{"formula": "YPdCu4", "sg": "R3m", "xc": "r2SCAN-L", "computed band gap [eV]": 0.00}
{"formula": "SrPdCl4", "sg": "I4/mcm, no. 140", "xc": "r²SCAN", "volume [Å³ per atom]": 25.5}
{"formula": "Ba2TaO4", "sg": "I4/mmm", "case": "at 2 GPa", "xc": "SevenNet-0 (machine-learned potential)", "volume [Å³ per atom]": 16.3}
{"formula": "ordered VGe0.25Sn0.75", "sg": "Amm2, no. 38", "xc": "HLE17", "density of states within about 0.2 eV of the Fermi level [states/eV per atom]": 1.296}
{"formula": "Ga2Al2N3P", "sg": "Cmm2, no. 35", "xc": "M11-L", "remark": "doubtful", "hole mass (harmonic mean over directions) [m_e]": 0.453}
{"formula": "HgZn3SeTe3", "sg": "Amm2", "xc": "GGA-PBEsol", "energy of formation [eV per atom]": -0.35}
{"formula": "Cd5ZnTe2S2Se2", "sg": "Cm, no. 8", "xc": "r²SCAN", "volume [Å³ per atom]": 28.5}
{"formula": "Se", "sg": "C2/m, no. 12", "case": "at a pressure of 4 GPa", "xc": "rVV10", "remark": "doubtful", "mean Fermi velocity [10⁵ m/s]": 6.017}
{"formula": "Mg2CuInS4", "sg": "I-42m", "xc": "r2SCAN+D3(BJ)-ATM", "remark": "doubtful", "hole mass (harmonic mean over directions) [m_e]": 0.809}
{"formula": "NaAgF2", "sg": "P21/m, no. 11", "xc": "r2SCAN+D3(BJ)", "remark": "without LO-TO splitting", "top optical phonon [cm⁻¹]": 317}
{"formula": "PtSe2", "sg": "C2/m, no. 12", "xc": "rev-vdW-DF2", "density of states within about 0.4 eV of the Fermi level [states/eV per atom]": 0.228}
{"formula": "YNiSiN", "sg": "P4/nmm, no. 129", "xc": "r²SCAN", "density of states within about 0.2 eV of the Fermi level [states/eV per atom]": 0.373, "shear modulus (Hill average) [GPa]": 84.51, "Young's modulus (Hill average) [GPa]": 216.2, "elastic constant C11 [GPa]": 224.2, "elastic constant C12 [GPa]": 114.3, "elastic constant C13 [GPa]": 120.0}
{"formula": "AsNbO4", "sg": "I41/a", "xc": "r²SCAN", "mean electron mass [electron masses]": 0.76}
{"formula": "Mo4WRu", "sg": "P4/mmm, no. 123", "xc": "GGA-PBEsol", "bulk modulus [GPa]": 290}
{"formula": "WSe3", "sg": "Pm-3m, no. 221", "case": "+0.8% equibiaxial strain in (001)", "xc": "SOGGA11", "remark": "doubtful", "energy relative to the unstrained cell [meV/atom]": 1.784}
{"formula": "W5Mo", "sg": "P4/mmm, no. 123", "xc": "vdW-DF2", "volume [Å³ per atom]": 17.0}
{"formula": "Lu4SnC2Bi", "sg": "P-6m2, no. 187", "case": "with the lattice vectors of Lu4SnC2Sb", "xc": "WC", "computed band gap [eV]": 0.00}
{"formula": "Ca5VO6", "sg": "C2/m", "xc": "MVS", "remark": "not the ground state", "net moment [μB per atom]": 0.25}
{"formula": "ordered Hg0.25Zn0.75S0.25Te0.75", "sg": "P3m1, no. 156", "xc": "r²SCAN", "lowest optical phonon at the zone centre (negative if imaginary) [cm⁻¹]": 21.92}
{"formula": "LaYGaIn", "sg": "F-43m, no. 216", "xc": "HSE06", "density of states within about 0.2 eV of the Fermi level [states/eV per atom]": 0.374, "mean Fermi velocity [10⁵ m/s]": 6.153, "shear modulus (Hill average) [GPa]": 29.50, "Young's modulus (Hill average) [GPa]": 75.49, "elastic constant C11 [GPa]": 75.14, "elastic constant C12 [GPa]": 48.03}
{"formula": "Zr2C", "sg": "P-3m1, no. 164", "xc": "BEEF-vdW", "lowest optical phonon at the zone centre (negative if imaginary) [cm⁻¹]": 167.9}
{"formula": "ZnO", "sg": "P63mc", "xc": "r²SCAN", "remark": "doubtful", "mean electronic relative permittivity": 4.466, "long-wavelength refractive index (mean over directions)": 2.113, "measured": "ZnO (wurtzite, P63mc): electronic permittivity = 4; ZnO (zincite, P63mc): refractive index = 2"}
{"formula": "Cu2Al2S2TeSe", "sg": "P1", "xc": "mTASK", "mean electron mass [electron masses]": 0.31}
{"formula": "ordered In0.5Sc0.5N", "sg": "I-42d, no. 122", "xc": "PET-MAD-S 1.6+D3(BJ) (machine-learned potential)", "volume [Å³ per atom]": 15.0}